Computed values

Ba2CuF14Fe2Zn (space group C2/c, No. 15); r2SCAN+U; DOS effective mass m_d* of the conduction band 21 m₀; effective density of states at the conduction band edge at 300 K 2.4e+21 per cm³; ΔE to next CB (same spin) 0.00 eV; E_CBM(opposite spin) − E_CBM 0.57 eV; hole density-of-states effective mass 14 m₀; N_v at 300 K 1.4e+21 per cm³
FeFr2S2 (space group Ibam, No. 72); r2SCAN+rVV10; DOS effective mass m_d* of the conduction band 0.83 m₀; effective density of states at the conduction band edge at 300 K 1.9e+19 per cm³; ΔE to next CB (same spin) 0.24 eV; E_CBM(opposite spin) − E_CBM 0.35 eV; hole effective mass m_p* 13 m₀; hole density-of-states effective mass 8.2 m₀
Cs2KCeF6 (space group Fm-3m); r2SCAN+U; DOS effective mass m_d* of the conduction band 1.8 m₀; effective density of states at the conduction band edge at 300 K 6e+19 per cm³; ΔE to next CB (same spin) 0.05 eV; E_CBM(opposite spin) − E_CBM 0.02 eV; hole density-of-states effective mass 30 m₀; N_v at 300 K 4.2e+21 per cm³
Nb2NiO6 (space group P321, No. 150); r2SCAN+U; DOS effective mass m_d* of the conduction band 5.1 m₀; effective density of states at the conduction band edge at 300 K 2.8e+20 per cm³; ΔE to next CB (same spin) 0.07 eV; hole effective mass m_p* 4.9 m₀; hole density-of-states effective mass 6.0 m₀; N_v at 300 K 3.7e+20 per cm³